Simulation summary

Formula; Space group; Method; Result
C20H14OS; P21/m; r²SCAN+rVV10; "field gradient Vzz (O) -17.7 ×10²¹ V/m²; field gradient's asymmetry (O) 0.14; quadrupole coupling size (O) 11.0 MHz; highest NQR line (O) 3.28 MHz; field gradient Vzz (S) 18.1 ×10²¹ V/m²; field gradient's asymmetry (S) 0.88"
MoSi; P4/nmm; r2SCAN; "field gradient Vzz (Mo) -1.05 ×10²¹ V/m²; field gradient's asymmetry (Mo) 0.00; quadrupole coupling size (Mo) 0.561 MHz; highest NQR line (Mo) 0.168 MHz; field gradient Vzz (Si) -2.49 ×10²¹ V/m²; field gradient's asymmetry (Si) 0.00"
C18H14Cl2N2Pt; C2/c; r²SCAN+rVV10; "field gradient Vzz (N) -3.24 ×10²¹ V/m²; field gradient's asymmetry (N) 0.36; quadrupole coupling size (N) 1.60 MHz; highest NQR line (N) 1.34 MHz; field gradient Vzz (Cl) 20.8 ×10²¹ V/m²; field gradient's asymmetry (Cl) 0.12"
BaSi6; Cmcm; r2SCAN; "field gradient Vzz (Ba) 3.72 ×10²¹ V/m²; field gradient's asymmetry (Ba) 0.97; quadrupole coupling size (Ba) 21.2 MHz; highest NQR line (Ba) 12.1 MHz"
ZnAg2La5; I4/mcm; r2SCAN; "field gradient Vzz (Ag) -4.78 ×10²¹ V/m²; field gradient's asymmetry (Ag) 0.18; field gradient Vzz (Zn) 4.33 ×10²¹ V/m²; field gradient's asymmetry (Zn) 0.00; quadrupole coupling size (Zn) 12.8 MHz; highest NQR line (Zn) 3.83 MHz"
VCdKCl6; Cc; r²SCAN+U+rVV10; "field gradient Vzz (V) 7.20 ×10²¹ V/m²; field gradient's asymmetry (V) 0.49; quadrupole coupling size (V) 9.05 MHz; highest NQR line (V) 1.89 MHz"
AlZr6P2; P-62m; r2SCAN; "field gradient Vzz (Al) -1.40 ×10²¹ V/m²; field gradient's asymmetry (Al) 0.00; quadrupole coupling size (Al) 4.98 MHz; highest NQR line (Al) 1.49 MHz; field gradient Vzz (P) 1.51 ×10²¹ V/m²; field gradient's asymmetry (P) 0.00"
Er2O2(CN2); P-3m1; r2SCAN; "field gradient Vzz (N) 1.55 ×10²¹ V/m²; field gradient's asymmetry (N) 0.00; quadrupole coupling size (N) 0.765 MHz; highest NQR line (N) 0.573 MHz"
BiCsN; C2/m; r²SCAN+rVV10; "field gradient Vzz (Cs) 6.56 ×10²¹ V/m²; field gradient's asymmetry (Cs) 0.47; quadrupole coupling size (Cs) 0.544 MHz; highest NQR line (Cs) 0.114 MHz; field gradient Vzz (Bi) -85.5 ×10²¹ V/m²; field gradient's asymmetry (Bi) 0.00"
NbTaMgO6; P-31c; r2SCAN; "field gradient Vzz (O) 2.00 ×10²¹ V/m²; field gradient's asymmetry (O) 0.44; quadrupole coupling size (O) 1.24 MHz; highest NQR line (O) 0.359 MHz"
CuZn4Ga; I4/mcm; r2SCAN; "field gradient Vzz (Cu) -1.06 ×10²¹ V/m²; field gradient's asymmetry (Cu) 0.00; quadrupole coupling size (Cu) 5.65 MHz; highest NQR line (Cu) 2.82 MHz; field gradient Vzz (Zn) 2.56 ×10²¹ V/m²; field gradient's asymmetry (Zn) 0.16"
Mn3Ta2Zr; P4/mmm; r2SCAN; "field gradient Vzz (Zr) -3.58 ×10²¹ V/m²; field gradient's asymmetry (Zr) 0.00; quadrupole coupling size (Zr) 15.2 MHz; highest NQR line (Zr) 4.56 MHz; field gradient Vzz (Ta) 1.86 ×10²¹ V/m²; field gradient's asymmetry (Ta) 0.00"
BiAuMg4; Pmc21; r2SCAN; "field gradient Vzz (Bi) 16.0 ×10²¹ V/m²; field gradient's asymmetry (Bi) 0.67; quadrupole coupling size (Bi) 163 MHz; highest NQR line (Bi) 26.1 MHz"
SnPdCa; P-62m; r2SCAN; "field gradient Vzz (Ca) -1.05 ×10²¹ V/m²; field gradient's asymmetry (Ca) 0.52; quadrupole coupling size (Ca) 1.03 MHz; highest NQR line (Ca) 0.215 MHz; field gradient Vzz (Sn) 8.89 ×10²¹ V/m²; field gradient's asymmetry (Sn) 0.23"
CuBa2F7; C2/c; r2SCAN; "field gradient Vzz (Ba) -11.2 ×10²¹ V/m²; field gradient's asymmetry (Ba) 0.92; quadrupole coupling size (Ba) 64.2 MHz; highest NQR line (Ba) 36.4 MHz; field gradient Vzz (Cu) -29.3 ×10²¹ V/m²; field gradient's asymmetry (Cu) 0.17"
Nb2Po4OCl10; P-1; r²SCAN+rVV10; "field gradient Vzz (Nb) -6.14 ×10²¹ V/m²; field gradient's asymmetry (Nb) 0.20; quadrupole coupling size (Nb) 47.5 MHz; highest NQR line (Nb) 7.90 MHz; field gradient Vzz (O) 0.98 ×10²¹ V/m²; field gradient's asymmetry (O) 0.29"
Zn2LaCaSi2; P-3m1; r2SCAN; "field gradient Vzz (Ca) -0.40 ×10²¹ V/m²; field gradient's asymmetry (Ca) 0.00; quadrupole coupling size (Ca) 0.391 MHz; highest NQR line (Ca) 0.084 MHz; field gradient Vzz (La) 1.97 ×10²¹ V/m²; field gradient's asymmetry (La) 0.00"
VTiSe4; C2/m; r²SCAN+rVV10; "field gradient Vzz (Ti) -3.07 ×10²¹ V/m²; field gradient's asymmetry (Ti) 0.50; quadrupole coupling size (Ti) 18.4 MHz; highest NQR line (Ti) 3.83 MHz; field gradient Vzz (V) 3.05 ×10²¹ V/m²; field gradient's asymmetry (V) 0.39"
AlMoW2; Ama2; r2SCAN; "field gradient Vzz (Mo) 6.24 ×10²¹ V/m²; field gradient's asymmetry (Mo) 0.12; quadrupole coupling size (Mo) 3.32 MHz; highest NQR line (Mo) 0.992 MHz; field gradient Vzz (Al) -0.20 ×10²¹ V/m²; field gradient's asymmetry (Al) 0.93"
La2TeF4; R-3m; r2SCAN; "field gradient Vzz (La) 4.97 ×10²¹ V/m²; field gradient's asymmetry (La) 0.00; quadrupole coupling size (La) 24.8 MHz; highest NQR line (La) 5.30 MHz; field gradient Vzz (Te) 3.10 ×10²¹ V/m²; field gradient's asymmetry (Te) 0.00"
Cu2CoLa6; P21/c; r2SCAN; "field gradient Vzz (Co) -6.51 ×10²¹ V/m²; field gradient's asymmetry (Co) 0.17; quadrupole coupling size (Co) 66.1 MHz; highest NQR line (Co) 14.1 MHz; field gradient Vzz (Cu) 2.49 ×10²¹ V/m²; field gradient's asymmetry (Cu) 0.72"
Sn; I41/amd; r2SCAN; "field gradient Vzz (Sn) 10.4 ×10²¹ V/m²; field gradient's asymmetry (Sn) 0.10"
Pt2LaCa2; P21/m; r2SCAN; "field gradient Vzz (La) 4.57 ×10²¹ V/m²; field gradient's asymmetry (La) 0.32; quadrupole coupling size (La) 22.8 MHz; highest NQR line (La) 4.83 MHz"
Ni6PdPt5; Immm; r2SCAN; "field gradient Vzz (Pd) 2.22 ×10²¹ V/m²; field gradient's asymmetry (Pd) 0.24; quadrupole coupling size (Pd) 35.4 MHz; highest NQR line (Pd) 10.5 MHz"
Fe2NiI8; C2/m; r²SCAN+U+rVV10; "field gradient Vzz (Ni) 1.27 ×10²¹ V/m²; field gradient's asymmetry (Ni) 0.13; quadrupole coupling size (Ni) 4.96 MHz; highest NQR line (Ni) 2.49 MHz; field gradient Vzz (Fe) -3.35 ×10²¹ V/m²; field gradient's asymmetry (Fe) 0.84"
C7H14BiNO2S2; P21; r²SCAN+rVV10; "field gradient Vzz (N) -7.68 ×10²¹ V/m²; field gradient's asymmetry (N) 0.08; quadrupole coupling size (N) 3.80 MHz; highest NQR line (N) 2.92 MHz; field gradient Vzz (Bi) 58.1 ×10²¹ V/m²; field gradient's asymmetry (Bi) 0.65"
Ge2I3Br; C2/m; r²SCAN+rVV10; "field gradient Vzz (Br) 4.31 ×10²¹ V/m²; field gradient's asymmetry (Br) 0.67; quadrupole coupling size (Br) 32.1 MHz; highest NQR line (Br) 17.2 MHz"
Zn4P6N12Te; I-43m; r2SCAN; "field gradient Vzz (N) -5.80 ×10²¹ V/m²; field gradient's asymmetry (N) 0.85; quadrupole coupling size (N) 2.87 MHz; highest NQR line (N) 2.76 MHz; field gradient Vzz (Te) 0.00 ×10²¹ V/m²"
Ni6FeSb; P4/mmm; r2SCAN; "field gradient Vzz (Fe) 0.39 ×10²¹ V/m²; field gradient's asymmetry (Fe) 0.00; field gradient Vzz (Sb) 5.74 ×10²¹ V/m²; field gradient's asymmetry (Sb) 0.00; quadrupole coupling size (Sb) 75.3 MHz; highest NQR line (Sb) 22.6 MHz"
ZnPtYGe2; I-4m2; r2SCAN; "field gradient Vzz (Y) 0.37 ×10²¹ V/m²; field gradient's asymmetry (Y) 0.00; field gradient Vzz (Zn) -0.97 ×10²¹ V/m²; field gradient's asymmetry (Zn) 0.00; quadrupole coupling size (Zn) 2.85 MHz; highest NQR line (Zn) 0.854 MHz"
Zn6AuPd; C2/m; r2SCAN; "field gradient Vzz (Pd) -2.81 ×10²¹ V/m²; field gradient's asymmetry (Pd) 0.60; quadrupole coupling size (Pd) 44.8 MHz; highest NQR line (Pd) 12.7 MHz"
LaCu2GaSi; P4/nmm; r2SCAN; "field gradient Vzz (La) 6.76 ×10²¹ V/m²; field gradient's asymmetry (La) 0.00; quadrupole coupling size (La) 33.7 MHz; highest NQR line (La) 7.21 MHz; field gradient Vzz (Ga) -6.02 ×10²¹ V/m²; field gradient's asymmetry (Ga) 0.00"